Relaxed structures from a DFT study of the reaction Si-O + CH3OH → Si-OCH3 + H-O of one molecule with one Si-O bond in amorphous SiOCN with 11% H (modelled as Si40O40N18C10H14)

They can include metastable forms, forms that only their symmetry keeps from distorting, and reference structures, such as a clean host or a free molecule. Many lattices were held, and may come from another functional. Learned potentials proposed many of the starting structures, and made any amorphous part.

A cell of the film with the gas or its products, at a minimum along the reaction's path (11 C, 18 H, 18 N, 41 O and 40 Si atoms), relaxed in r2SCAN+rVV10:
128
Lattice="11.8071 -0.0246 -0.1788 -0.0242 11.4162 0.0065 -0.1796 0.0069 11.4107" pbc="T T T"
Si 5.301 6.2 0.035
O 10.671 7.345 0.014
O 5.99 7.712 0.018
Si 10.127 10.108 -0.027
C 0.822 0.782 0.113
C 2.345 3.466 0.13
Si 7.775 4.723 0.366
C 3.431 6.576 0.437
Si 9.094 7.528 0.375
Si 10.85 3.891 0.527
H 3.936 10.591 0.636
N 1.633 9.348 0.715
C 4.376 9.601 0.731
O 4.107 1.272 0.835
N 6.196 5.068 1.105
Si 1.366 2.319 1.174
Si 3.05 8.417 1.208
C 9.215 4.195 1.386
Si 2.774 5.099 1.393
H 5.23 9.645 1.419
Si 0.779 10.667 1.441
N 10.935 10.013 1.49
O 0.024 3.075 1.751
H 9.052 3.181 1.783
N 9.233 7.702 2.089
H 9.232 4.857 2.256
H 0.479 5.488 2.28
Si 3.952 1.64 2.402
O 2.394 2.195 2.47
Si 5.51 4.22 2.482
O 3.974 4.74 2.458
H 8.371 8.016 2.539
O 5.236 2.595 2.631
Si 10.555 8.744 2.584
C 1.487 5.55 2.675
O 2.789 8.114 2.782
O 1.349 11.089 2.913
O 0.091 7.913 2.995
H 10.987 4.599 3.224
Si 1.532 7.262 3.372
O 3.88 0.422 3.465
H 1.58 4.785 3.455
H 9.481 6.365 3.458
H 8.314 1.516 3.808
N 6.51 4.397 3.828
H 9.287 2.975 3.888
H 6.963 5.3 3.959
O 9.975 9.261 4.014
Si 2.42 0.046 4.149
C 10.743 5.038 4.189
O 9.471 5.684 4.167
C 8.639 2.325 4.483
H 11.529 5.737 4.484
H 1.755 2.31 4.637
H 10.712 4.248 4.932
O 10.479 0.236 5.011
Si 7.152 3.313 5.022
O 1.666 7.531 4.979
O 2.621 10.075 4.979
C 1.76 1.405 5.259
Si 10.518 10.061 5.305
H 0.699 1.158 5.386
H 8.679 7.448 5.538
O 6.084 2.293 5.734
Si 1.685 8.988 5.714
Si 9.633 1.432 5.757
O 0.201 9.608 5.795
O 7.642 4.338 6.147
N 8.116 7.086 6.298
H 0.787 6.402 6.351
O 10.753 2.259 6.625
O 9.563 9.727 6.566
O 8.589 0.704 6.777
O 10.013 5.028 6.823
Si 2.398 1.945 6.942
Si 8.467 5.495 6.856
N 6.891 9.78 7.031
O 3.956 1.564 7.075
O 2.432 3.572 7.122
N 0.809 5.702 7.082
Si 5.507 1.964 7.216
O 5.617 7.407 7.227
O 2.169 8.687 7.202
O 3.633 5.905 7.34
Si 7.099 8.07 7.25
Si 8.403 10.603 7.304
Si 2.277 5.086 7.675
Si 11.271 5.174 7.806
O 4.134 10.298 7.851
O 6.127 0.665 7.968
Si 11.583 2.136 8.029
Si 5.713 10.522 8.136
N 1.29 1.328 8.172
O 5.843 3.231 8.165
Si 4.654 6.711 8.335
O 7.993 5.378 8.401
Si 2.951 9.344 8.445
N 0.051 3.75 8.826
O 10.729 6.248 8.922
N 7.64 7.911 8.898
O 8.562 10.492 8.918
O 10.746 1.142 9.012
N 2.188 5.294 9.404
C 3.758 7.997 9.384
Si 7.37 6.364 9.517
N 1.827 10.207 9.459
Si 5.892 3.905 9.626
C 5.579 5.723 9.646
Si 1.706 0.5 9.69
N 6.035 9.92 9.744
Si 7.693 9.382 9.758
O 3.16 1.207 9.899
Si 1.085 4.244 10.214
Si 2.519 6.82 10.167
N 0.96 7.56 10.206
O 11.122 9.763 10.266
Si 11.393 6.555 10.366
O 4.802 3.14 10.54
O 7.279 3.726 10.511
Si 0.851 9.229 10.518
Si 10.723 1.226 10.634
Si 4.947 8.894 10.621
O 10.263 2.751 10.875
Si 3.548 2.305 11.022
N 8.083 6.239 11.077
O 9.561 0.254 11.191
N 8.554 9.127 11.208
N -0.093 5.055 11.264

A cell of the film with the gas or its products, at a minimum along the reaction's path (11 C, 18 H, 18 N, 41 O and 40 Si atoms), relaxed in r2SCAN+rVV10:
128
Lattice="11.8071 -0.0246 -0.1788 -0.0242 11.4162 0.0065 -0.1796 0.0069 11.4107" pbc="T T T"
Si 10.099 10.073 -0.084
Si 5.319 6.223 -0.05
O 5.972 7.746 -0.031
C 0.848 0.73 0.115
C 2.383 3.41 0.141
Si 7.809 4.773 0.211
Si 9.062 7.52 0.21
C 3.41 6.54 0.403
Si 10.885 3.859 0.479
N 1.576 9.234 0.658
C 4.312 9.58 0.73
H 3.846 10.56 0.655
O 4.183 1.26 0.831
N 6.226 5.07 0.985
Si 1.386 2.263 1.172
Si 3.011 8.353 1.179
C 9.262 4.314 1.289
Si 2.769 5.059 1.385
H 5.163 9.636 1.42
N 10.905 9.925 1.433
Si 0.756 10.579 1.395
O 0.034 3.037 1.722
H 9.036 3.378 1.822
N 9.195 7.629 1.914
H 9.352 5.104 2.047
Si 3.989 1.615 2.398
Si 5.554 4.215 2.387
O 4.024 4.743 2.399
H 8.336 7.807 2.433
O 2.42 2.148 2.463
H 0.473 5.209 2.513
Si 10.498 8.622 2.499
O 5.26 2.596 2.623
O 2.736 8.041 2.747
C 1.509 5.444 2.751
O 1.364 11.013 2.847
O 0.038 7.79 2.903
O 3.891 0.382 3.45
Si 1.478 7.196 3.355
H 1.813 4.757 3.553
H 9.423 2.814 3.72
N 6.601 4.448 3.684
H 8.27 1.5 3.828
H 6.946 5.401 3.79
O 9.914 9.13 3.932
Si 2.408 -0.003 4.095
C 8.724 2.325 4.404
H 10.172 4.654 4.51
H 1.616 2.231 4.576
O 10.37 0.119 4.869
H 11.394 3.417 4.93
Si 7.351 3.479 4.915
O 1.587 7.516 4.945
O 2.545 10.044 4.965
C 1.719 1.336 5.202
C 10.998 4.404 5.176
H -0.001 5.154 5.24
Si 10.401 9.952 5.229
H 8.114 7.946 5.274
H 0.693 1.004 5.399
Si 9.654 1.351 5.679
O 6.303 2.524 5.745
O 8.067 4.687 5.705
Si 1.592 8.958 5.684
O 0.09 9.546 5.8
N 7.498 7.392 5.867
H 10.73 6.449 6.001
O 9.852 6.83 6.07
Si 8.446 6.062 6.443
O 10.495 4.406 6.527
O 9.368 9.726 6.458
O 10.864 1.939 6.606
O 8.52 0.756 6.688
O 4.016 1.729 6.826
Si 2.414 1.929 6.843
O 2.287 3.571 6.993
N 6.695 9.993 6.979
Si 5.553 2.115 7.124
Si 6.781 8.284 7.103
N 0.862 5.822 7.191
O 5.301 7.669 7.206
O 2.114 8.675 7.175
Si 8.277 10.669 7.22
O 3.661 5.838 7.303
H 0.9 6.814 7.428
Si 2.307 5.047 7.659
Si 11.388 4.943 7.774
O 4.015 10.41 7.882
O 6.028 0.836 8.014
Si 11.673 1.97 8.007
O 8.056 5.642 7.989
N 1.408 1.239 8.123
O 5.804 3.395 8.066
Si 5.593 10.691 8.159
Si 4.574 6.749 8.311
Si 2.897 9.343 8.419
N 7.503 8.023 8.695
N 0.157 3.583 8.836
O 10.666 5.981 8.816
O 8.47 10.573 8.831
O 10.844 1.02 9.023
Si 7.382 6.426 9.259
N 2.272 5.213 9.402
C 3.686 8.001 9.386
C 5.601 5.775 9.535
N 1.78 10.163 9.452
Si 5.87 3.959 9.561
Si 1.75 0.448 9.682
Si 7.618 9.438 9.652
N 5.957 9.997 9.727
O 3.205 1.153 9.912
Si 2.484 6.782 10.143
N 0.897 7.482 10.059
Si 1.16 4.165 10.211
Si 11.351 6.443 10.233
O 11.091 9.732 10.208
O 7.302 3.758 10.367
O 4.813 3.141 10.471
Si 0.796 9.149 10.461
Si 10.759 1.176 10.635
Si 4.896 8.925 10.601
O 10.28 2.702 10.846
N 8.074 6.258 10.837
Si 3.597 2.274 11.014
N 8.521 9.119 11.065
O 9.567 0.231 11.172
N -0.044 5.004 11.213
O 10.449 7.303 11.232

A cell of the film after the reaction (11 C, 18 H, 18 N, 41 O and 40 Si atoms), relaxed in r2SCAN+rVV10:
128
Lattice="11.8071 -0.0246 -0.1788 -0.0242 11.4162 0.0065 -0.1796 0.0069 11.4107" pbc="T T T"
Si 5.244 6.269 -0.059
O 10.602 7.349 -0.145
O 5.937 7.779 -0.058
Si 10.087 10.128 -0.087
C 0.84 0.78 0.111
C 2.336 3.474 0.112
Si 7.744 4.821 0.227
Si 9.031 7.57 0.217
C 3.363 6.594 0.378
Si 10.85 3.901 0.471
H 3.841 10.605 0.644
N 1.565 9.313 0.67
C 4.299 9.62 0.71
O 4.135 1.305 0.811
N 6.162 5.129 0.982
Si 1.351 2.324 1.157
Si 2.988 8.404 1.17
C 9.215 4.343 1.276
Si 2.72 5.105 1.359
H 5.155 9.668 1.395
N 10.881 9.992 1.437
Si 0.737 10.647 1.4
O -0.003 3.082 1.718
H 9.002 3.409 1.818
N 9.165 7.691 1.923
H 9.317 5.13 2.037
Si 3.944 1.655 2.377
O 2.384 2.203 2.447
Si 5.498 4.252 2.364
O 3.971 4.789 2.385
H 8.31 7.88 2.442
H 0.419 5.286 2.474
Si 10.479 8.677 2.49
O 5.208 2.636 2.606
C 1.458 5.491 2.723
O 2.719 8.077 2.74
O 0.027 7.862 2.904
O 1.321 11.077 2.861
Si 1.458 7.233 3.34
O 3.864 0.414 3.416
H 1.733 4.789 3.523
H 8.613 1.763 3.603
N 6.59 4.442 3.628
H 6.963 5.384 3.732
O 9.903 9.165 3.941
H 9.578 3.194 3.952
Si 2.394 0.04 4.089
C 8.858 2.491 4.393
H 1.639 2.284 4.585
O 10.419 0.186 4.819
Si 7.347 3.488 4.864
O 1.573 7.526 4.946
O 2.541 10.067 4.926
C 1.743 1.384 5.204
Si 10.432 10.032 5.194
H 8.29 7.922 5.284
H 0.716 1.073 5.414
Si 9.732 1.435 5.638
O 6.343 2.516 5.725
O 7.943 4.737 5.667
Si 1.603 8.985 5.669
O 0.095 9.564 5.769
N 7.768 7.409 5.986
H 0.638 6.186 6.237
O 10.093 6.352 6.342
O 10.96 2.043 6.533
H 10.245 7.3 6.477
O 9.44 9.764 6.455
O 8.602 0.776 6.627
Si 8.482 5.931 6.562
O 4.072 1.619 6.747
Si 2.484 1.926 6.84
N 0.695 5.464 6.946
N 6.736 9.99 6.954
Si 5.566 2.109 7.093
O 2.534 3.538 7.12
O 5.389 7.598 7.138
Si 6.856 8.275 7.111
O 2.119 8.738 7.157
Si 8.311 10.702 7.191
O 9.773 4.242 7.256
O 3.489 5.982 7.26
Si 2.211 5.041 7.62
Si 11.169 4.991 7.733
H 8.016 3.381 7.807
O 4.038 10.443 7.855
O 6.1 0.849 7.98
O 7.834 5.693 8.036
N 1.437 1.257 8.095
Si -0.074 2.059 8.15
O 5.731 3.397 8.055
Si 5.618 10.711 8.126
H 9.415 2.417 8.243
C 9.034 3.427 8.179
Si 4.518 6.794 8.245
Si 2.893 9.403 8.401
N 7.489 8.075 8.74
N 0.145 3.642 8.81
O 8.481 10.617 8.807
O 10.688 6.105 8.85
O 10.909 1.051 8.987
H 9.039 3.872 9.163
N 2.151 5.318 9.342
Si 7.263 6.502 9.319
C 3.686 8.06 9.346
N 1.781 10.213 9.446
Si 5.795 4.007 9.544
C 5.5 5.816 9.528
Si 1.745 0.494 9.668
Si 7.615 9.506 9.657
N 5.955 10.055 9.715
O 3.199 1.198 9.895
Si 2.455 6.852 10.103
N 0.886 7.565 10.098
Si 1.1 4.23 10.174
O 11.081 9.786 10.209
Si 11.352 6.518 10.267
O 7.209 3.807 10.388
O 4.751 3.203 10.467
Si 0.792 9.222 10.471
Si 10.774 1.215 10.602
Si 4.881 8.973 10.573
O 10.275 2.732 10.836
N 8.018 6.308 10.86
Si 3.545 2.326 11.002
O 9.563 0.283 11.128
N 8.506 9.179 11.073
N -0.085 5.054 11.217

A cell of the film with the gas or its products, at a minimum along the reaction's path (11 C, 18 H, 18 N, 41 O and 40 Si atoms), relaxed in r2SCAN+rVV10:
128
Lattice="11.2097 -0.1051 0.1623 -0.1026 11.5566 -0.0833 0.1609 -0.0828 11.475" pbc="T T T"
H 6.265 1.741 0.113
Si 4.414 4.282 0.083
Si 5.157 6.986 0.108
C 6.15 0.659 0.294
O -0.002 1.173 0.283
O 10.28 8.957 0.383
Si 3.461 9.192 0.419
Si 0.55 9.727 0.389
Si 8.228 7.117 0.534
N 1.857 8.633 0.583
C 6.691 6.078 0.672
Si 7.916 0.241 0.884
Si 4.343 0.503 0.882
H 0.311 3.633 0.986
O 4.543 8.143 1.046
O 8.805 1.59 1.242
O 3.842 10.55 1.252
H 1.757 8.109 1.462
Si 10.392 1.589 1.72
N 0.037 3.154 1.841
N 4.832 4.174 1.83
O 0.494 10.318 1.937
O 8.861 7.106 1.996
O 4.06 1.615 2.1
O 7.76 10.852 2.136
Si 6.141 5.267 2.218
N 7.603 4.557 2.786
Si 4.48 2.941 3.037
Si 8.746 5.858 3.015
N 10.472 0.642 3.136
O 10.146 5.139 3.125
H 3.681 6.994 3.332
Si 11.177 3.942 3.423
O 5.76 6.402 3.376
O 2.889 7.551 3.389
Si 10.857 10.61 3.42
O 6.862 8.82 3.505
H 4.267 9.121 3.591
H 2.552 9.559 3.619
Si 7.884 10.082 3.553
O 5.933 2.709 3.774
H 0.695 7.812 3.777
N 9.524 9.539 3.815
O 8.383 1.982 3.877
Si 7.433 3.292 3.944
O 1.137 4.962 3.884
C 3.279 8.812 3.944
Si 6.679 7.419 4.306
Si 9.842 1.537 4.427
H 2.363 2.919 4.465
C 8.412 6.774 4.517
O 10.745 2.876 4.58
C 3.399 3.223 4.667
O 0.549 10.838 4.667
C 0.231 7.63 4.754
Si 9.659 8.136 4.876
O 7.399 10.951 4.869
H 3.273 8.784 5.044
H 3.811 2.37 5.238
Si 0.601 5.852 5.194
N 7.88 3.967 5.446
H 0.766 8.298 5.446
Si 8.702 5.465 5.724
O 5.883 7.718 5.681
N 9.781 0.539 5.809
O 4.113 5.889 5.945
Si 3.173 4.558 6.115
N 10.362 5.165 6.124
Si 8.19 0.113 6.247
Si 11.173 11.365 6.234
O 1.739 5.372 6.254
O 9.144 8.586 6.371
O 7.393 1.498 6.588
O 0.812 1.21 6.772
Si 4.847 7.096 6.76
Si 7.771 3.059 6.893
O 7.941 6.041 7.004
O 0.045 10.351 7.257
O 4.126 8.351 7.499
O 8.245 10.736 7.48
H 3.256 11.249 7.526
O 3.329 3.77 7.574
Si 10.507 4.401 7.657
N 9.195 3.3 7.846
H 1.583 7.56 7.752
Si 8.621 9.169 7.781
O 0.562 3.569 7.908
N 6.566 3.798 7.873
O 5.505 6.267 7.965
Si 6.89 5.474 8.075
Si 0.61 1.972 8.214
O 7.183 8.646 8.381
N 3.153 10.788 8.422
C 1.642 8.231 8.615
Si 3.278 9.104 8.693
Si 0.294 9.485 8.677
O 10.561 5.632 8.753
O 4.767 2.037 8.94
Si 3.313 2.837 8.942
N 2.072 1.636 9.007
C 9.801 8.617 9.133
Si 6.16 2.803 9.208
N 10.421 1.454 9.402
O 7.51 1.85 9.374
Si 9.021 2.531 9.409
C 7.761 6.101 9.511
Si 9.549 6.644 9.505
H 1.499 7.611 9.514
Si 7.046 7.778 9.738
Si 2.496 0.134 9.778
O 5.518 7.622 10.151
C 0.775 10.67 10.15
O 3.73 9.301 10.277
Si 10.688 0.253 10.639
N 6.001 3.826 10.583
C 3.094 3.537 10.687
N 8.813 3.694 10.7
H 2.403 4.391 10.689
H 6.275 0.15 10.752
Si 7.424 4.798 10.804
Si 9.275 9.338 10.792
H 9.666 4.173 10.99
N 9.065 11.033 11.015
O 3.451 0.589 11.07
O 9.695 6.426 11.146
H 2.589 2.706 11.182
N 7.868 8.444 11.166
O 4.188 5.781 11.405

A cell of the film with the gas or its products, at a minimum along the reaction's path (11 C, 18 H, 18 N, 41 O and 40 Si atoms), relaxed in r2SCAN+rVV10:
128
Lattice="11.2097 -0.1051 0.1623 -0.1026 11.5566 -0.0833 0.1609 -0.0828 11.475" pbc="T T T"
Si 5.089 6.845 0.062
C 6.089 0.512 0.244
O 10.214 8.836 0.332
Si 0.482 9.613 0.323
O 11.149 0.934 0.387
Si 3.391 9.048 0.371
Si 8.161 6.99 0.48
N 1.776 8.498 0.505
C 6.63 5.944 0.618
Si 7.86 0.108 0.829
Si 4.277 0.359 0.832
H 0.264 3.493 0.91
O 4.437 7.974 1.016
O 8.749 1.458 1.189
O 3.772 10.403 1.209
H 1.61 7.924 1.333
Si 10.338 1.461 1.66
N 4.786 4.031 1.772
N 11.194 2.923 1.932
O 8.786 6.989 1.944
O 0.445 10.199 1.873
O 4.005 1.477 2.047
O 7.717 10.719 2.083
Si 6.086 5.133 2.168
N 7.554 4.418 2.727
Si 4.422 2.809 2.986
O 10.097 5.029 3.03
Si 8.685 5.731 2.955
N 10.428 0.519 3.081
Si 11.119 3.83 3.342
O 5.734 6.259 3.327
Si 10.817 10.488 3.362
O 6.814 8.695 3.46
Si 7.844 9.946 3.498
O 5.876 2.568 3.727
O 8.328 1.845 3.827
O 1.074 4.86 3.809
H 0.714 7.747 3.778
N 9.488 9.407 3.76
Si 7.377 3.157 3.885
H 4.693 11.377 4.021
Si 6.621 7.288 4.251
Si 9.796 1.419 4.368
H 2.284 2.858 4.354
O 10.685 2.77 4.505
C 8.367 6.645 4.463
C 3.329 3.103 4.59
O 0.509 10.71 4.609
C 0.215 7.503 4.727
H 3.12 10.859 4.676
Si 9.62 8.003 4.819
O 7.367 10.822 4.817
C 4.181 10.982 4.905
Si 0.541 5.707 5.148
H 3.672 2.213 5.155
H 4.621 10.014 5.168
N 7.825 3.831 5.389
H 0.696 8.147 5.48
O 5.821 7.591 5.625
Si 8.64 5.334 5.668
N 9.745 0.423 5.754
O 4.04 5.765 5.895
O 4.364 0.348 6.089
Si 3.125 4.413 6.052
N 10.301 5.037 6.072
Si 8.166 -0.019 6.192
H 5.288 0.614 6.22
O 1.678 5.209 6.194
Si 11.14 11.242 6.179
O 9.104 8.448 6.316
O 7.329 1.355 6.529
O 0.765 1.092 6.715
Si 4.783 6.968 6.704
Si 7.714 2.927 6.837
O 7.877 5.907 6.947
O 4.069 8.226 7.443
O 11.195 10.12 7.361
O 8.204 10.602 7.422
O 3.284 3.631 7.514
H 3.429 11.149 7.535
Si 10.448 4.269 7.606
H 1.533 7.431 7.696
Si 8.572 9.03 7.725
N 9.138 3.165 7.786
N 6.508 3.662 7.817
O 0.503 3.442 7.861
O 5.445 6.138 7.909
Si 6.827 5.341 8.02
Si 0.563 1.844 8.159
O 7.13 8.514 8.324
N 3.078 10.654 8.362
C 1.586 8.102 8.56
Si 3.22 8.98 8.64
Si 0.241 9.357 8.617
O 10.498 5.501 8.7
O 4.721 1.892 8.884
Si 3.267 2.695 8.879
N 2.015 1.508 8.96
C 9.748 8.485 9.079
Si 6.108 2.666 9.156
N 10.366 1.324 9.341
O 7.459 1.713 9.315
Si 8.967 2.398 9.352
C 7.7 5.97 9.456
Si 9.489 6.514 9.454
H 1.438 7.48 9.456
Si 2.441 0 9.713
Si 6.984 7.647 9.684
O 5.461 7.495 10.114
C 0.716 10.541 10.089
O 3.673 9.146 10.233
N 5.952 3.686 10.528
Si 10.63 0.123 10.577
C 3.051 3.386 10.63
N 8.76 3.563 10.641
H 2.351 4.233 10.635
H 6.215 -0.002 10.704
Si 7.369 4.666 10.75
Si 9.213 9.21 10.734
H 9.613 4.04 10.933
O 3.389 0.445 11.02
N 9.005 10.906 10.954
H 2.554 2.548 11.119
O 9.632 6.298 11.096
N 7.808 8.316 11.107
O 4.132 5.633 11.335
H 6.357 1.511 11.532
Si 4.526 4.054 11.503

A cell of the film with the gas or its products, at a minimum along the reaction's path (11 C, 18 H, 18 N, 41 O and 40 Si atoms), relaxed in r2SCAN+rVV10:
128
Lattice="11.2097 -0.1051 0.1623 -0.1026 11.5566 -0.0833 0.1609 -0.0828 11.475" pbc="T T T"
Si 4.447 4.26 0.145
H 6.26 1.765 0.163
C 6.116 0.693 0.38
O 10.287 9.001 0.414
Si 3.481 9.452 0.355
Si 0.554 9.785 0.404
O 11.191 1.099 0.507
Si 5.04 7.175 0.482
N 1.915 8.711 0.486
H 3.259 6.047 0.602
Si 8.18 7.175 0.632
C 6.633 6.154 0.795
Si 4.275 0.641 0.921
O 4.829 8.756 0.894
Si 7.895 0.266 0.962
H 0.262 3.672 1.042
O 8.79 1.615 1.315
H 1.8 8.153 1.333
O 3.545 10.781 1.303
Si 10.38 1.616 1.784
N 0.025 3.185 1.903
N 4.872 4.198 1.865
O 3.969 6.8 1.904
O 0.505 10.301 1.988
O 4.001 1.735 2.144
O 8.851 7.162 2.077
O 7.766 10.864 2.206
Si 6.166 5.3 2.317
N 7.663 4.563 2.816
H 2.699 8.139 2.875
C 3.648 7.608 3.029
Si 4.479 3.018 3.102
O 10.204 5.22 3.146
Si 8.773 5.892 3.075
N 10.481 0.663 3.195
H 4.403 8.373 3.22
Si 11.172 3.98 3.483
Si 10.877 10.63 3.474
O 5.899 6.305 3.595
O 6.89 8.812 3.574
Si 7.892 10.092 3.623
O 5.935 2.77 3.824
O 8.366 1.988 3.943
H 3.538 6.96 3.9
H 0.723 7.896 3.883
N 9.542 9.566 3.897
Si 7.451 3.324 3.992
O 1.14 4.984 3.973
Si 6.745 7.429 4.421
Si 9.831 1.557 4.483
O 10.713 2.916 4.63
H 2.386 2.973 4.561
C 8.475 6.801 4.596
C 3.419 3.298 4.747
O 0.558 10.88 4.728
C 0.273 7.673 4.861
O 7.389 10.969 4.928
Si 9.681 8.176 4.975
H 3.858 2.453 5.312
Si 0.595 5.876 5.283
N 7.892 3.999 5.5
H 0.806 8.317 5.577
Si 8.706 5.496 5.799
O 5.932 7.781 5.773
N 9.761 0.564 5.868
O 4.11 5.969 6.009
Si 3.186 4.629 6.193
N 10.362 5.201 6.209
Si 8.167 0.14 6.309
O 1.747 5.427 6.333
Si 11.154 11.403 6.289
O 9.102 8.614 6.456
O 7.384 1.537 6.652
O 0.775 1.255 6.842
Si 4.856 7.175 6.816
Si 7.757 3.102 6.951
O 7.936 6.072 7.075
H 3.046 11.366 7.449
O 4.116 8.448 7.498
O 11.218 10.282 7.467
O 8.189 10.758 7.543
O 3.326 3.856 7.659
Si 10.475 4.459 7.75
H 1.573 7.636 7.773
N 9.167 3.356 7.926
N 6.542 3.855 7.913
Si 8.547 9.189 7.869
O 0.537 3.634 7.978
O 5.488 6.341 8.03
Si 6.865 5.531 8.143
Si 0.569 2.036 8.274
N 3.078 10.909 8.352
O 7.114 8.685 8.515
C 1.636 8.312 8.632
Si 3.249 9.235 8.649
Si 0.258 9.531 8.726
O 10.514 5.688 8.843
O 4.746 2.106 8.986
Si 3.293 2.9 9.006
N 2.036 1.725 9.057
Si 6.14 2.865 9.245
C 9.764 8.659 9.198
O 7.477 1.91 9.443
N 10.387 1.52 9.476
Si 8.985 2.597 9.493
H 1.546 7.689 9.535
C 7.711 6.159 9.59
Si 9.492 6.702 9.59
Si 2.483 0.212 9.779
Si 6.918 7.799 9.873
O 3.735 9.529 10.209
C 0.758 10.737 10.182
O 5.423 7.528 10.334
N 5.979 3.9 10.618
Si 10.659 0.3 10.696
H 6.235 0.158 10.848
C 3.085 3.556 10.782
N 8.765 3.756 10.787
H 2.367 4.387 10.787
Si 7.386 4.888 10.891
Si 9.24 9.372 10.855
O 3.483 0.718 11.023
H 9.619 4.222 11.095
N 9.04 11.071 11.08
O 9.639 6.47 11.232
N 7.832 8.489 11.248
H 2.594 2.707 11.254
O 4.101 5.813 11.357

A cell of the film after the reaction (11 C, 18 H, 18 N, 41 O and 40 Si atoms), relaxed in r2SCAN+rVV10:
128
Lattice="11.2097 -0.1051 0.1623 -0.1026 11.5566 -0.0833 0.1609 -0.0828 11.475" pbc="T T T"
H 6.247 1.768 0.234
Si 4.487 4.257 0.215
C 6.11 0.69 0.431
Si 3.405 9.425 0.414
Si 5.182 7.17 0.478
O 10.267 9.05 0.486
Si 0.531 9.825 0.465
O 11.175 1.13 0.552
N 1.847 8.713 0.558
Si 8.27 7.182 0.678
C 6.743 6.156 0.834
Si 7.891 0.272 1.008
Si 4.275 0.624 0.987
O 4.642 8.615 0.996
H 0.215 3.714 1.099
O 3.55 10.756 1.346
O 8.772 1.623 1.367
H 1.73 8.191 1.428
Si 10.362 1.639 1.833
N 4.887 4.146 1.905
N 0.007 3.205 1.954
O 4.663 6.574 2.032
O 0.513 10.353 2.038
O 8.928 7.168 2.128
O 4.005 1.691 2.231
H 2.609 6.414 2.19
O 7.762 10.85 2.241
Si 6.058 5.439 2.409
C 3.469 6.771 2.769
N 7.608 4.618 2.857
H 3.366 7.833 3.016
Si 8.746 5.902 3.129
N 10.472 0.687 3.242
Si 4.505 2.992 3.152
O 10.162 5.195 3.256
Si 11.169 3.983 3.546
Si 10.877 10.662 3.524
H 3.537 6.194 3.689
O 6.891 8.804 3.656
Si 7.895 10.089 3.668
O 5.952 2.756 3.887
O 5.96 6.222 3.897
H 0.762 7.9 3.898
N 9.554 9.584 3.937
O 8.395 2.048 3.977
Si 7.45 3.373 4.022
O 1.145 5 4.004
Si 9.839 1.586 4.535
H 2.407 3.006 4.627
Si 6.781 7.446 4.561
O 10.764 2.912 4.705
C 8.514 6.837 4.656
C 3.446 3.321 4.802
O 0.565 10.903 4.774
C 0.319 7.691 4.883
Si 9.724 8.194 5.008
O 7.407 10.99 4.964
Si 0.614 5.892 5.318
H 3.878 2.48 5.378
N 7.913 4.021 5.544
H 0.861 8.339 5.587
Si 8.727 5.517 5.843
N 9.775 0.588 5.918
O 5.992 7.837 5.923
O 4.131 6.013 6.09
Si 3.218 4.657 6.243
Si 8.182 0.158 6.347
N 10.385 5.225 6.254
Si 11.273 -0.125 6.417
O 1.772 5.443 6.363
O 9.176 8.636 6.501
O 7.401 1.554 6.696
O 0.807 1.277 6.88
Si 4.893 7.193 6.915
Si 7.781 3.119 6.987
O 7.936 6.092 7.114
O 0.03 10.423 7.358
H 3.078 11.392 7.524
O 4.141 8.452 7.604
O 8.208 10.771 7.577
O 3.358 3.891 7.716
Si 10.504 4.474 7.787
H 1.568 7.667 7.81
Si 8.595 9.209 7.9
N 9.193 3.375 7.963
O 0.567 3.651 8.017
N 6.571 3.861 7.968
O 5.493 6.323 8.135
Si 6.9 5.533 8.203
Si 0.599 2.053 8.312
N 3.097 10.93 8.425
O 7.168 8.685 8.539
C 1.638 8.335 8.675
Si 3.248 9.256 8.711
Si 0.272 9.565 8.775
O 10.561 5.708 8.875
O 4.773 2.123 9.048
N 2.062 1.749 9.108
Si 3.322 2.919 9.053
C 9.791 8.685 9.246
Si 6.177 2.872 9.304
N 10.415 1.531 9.503
O 7.514 1.915 9.492
Si 9.019 2.608 9.525
C 7.764 6.159 9.64
Si 9.545 6.719 9.628
H 1.531 7.712 9.576
Si 2.489 0.237 9.844
Si 7.006 7.815 9.904
C 0.764 10.763 10.238
H 4.176 5.988 10.343
O 3.702 9.514 10.28
O 5.497 7.635 10.366
Si 10.662 0.326 10.736
N 6.03 3.901 10.68
C 3.124 3.609 10.815
N 8.827 3.757 10.827
H 6.227 0.174 10.891
H 2.414 4.446 10.854
Si 9.252 9.407 10.895
Si 7.452 4.882 10.96
O 3.476 0.737 11.097
H 9.685 4.226 11.119
N 9.036 11.102 11.109
H 2.626 2.766 11.293
O 4.233 5.866 11.313
O 9.726 6.502 11.262
N 7.874 8.495 11.299
